First-principles data

ZrNi<sub>4</sub>Zn [F-43m], uniaxial strain ε = -1.6% along [001] | SevenNet-0 (machine-learned potential) | cell volume per atom 13 Å³ per atom
Mo6GaAs [Pm-3] | DFT (PBE) | cell volume per atom 15 Å³ per atom